Computed values

DFT-HSE06 run on wurtzite Al0.75Sc0.25N with Mg on 2.08% of the cation sites and Si on 2.08% of the cation sites, stress-free, one quasi-random Al34Sc12SiMgN48 cell finished: static relative permittivity εr normal to c at constant strain = 8.92, static dielectric constant parallel to c at constant strain, ε∥^S = 11.80
r2SCAN+rVV10 run on wurtzite AlN with Ca on 16.7% of the cation sites and Zr on 16.7% of the cation sites, (0001) film at -2% biaxial strain, one quasi-random Al32Ca8Zr8N48 cell finished: mean Bader charge on Al atoms = 2.49 e, mean Bader charge on Ca atoms = 1.42 e, mean Bader charge on Zr atoms = 2.25 e, mean Bader charge on N atoms = -2.27 e
RPBE at r2SCAN's lattice run on HfSiO4 (I41/amd), point defect P_Si, charge state +1, D2d symmetry finished: interatomic distance d_P–O from the defect P, averaged over 4 adjacent O atoms = 1.550 Å
rev-vdW-DF2 run on Ir on Mo's site in free-standing monolayer 2H-MoS2 (remark: such values missed their lab check) finished: (0/-1) thermodynamic transition level above the valence band edge = 1.39 eV, (0/-1) thermodynamic transition level below the conduction band edge = 0.34 eV, absolute (0/-1) transition level (vacuum level = 0) = -4.77 eV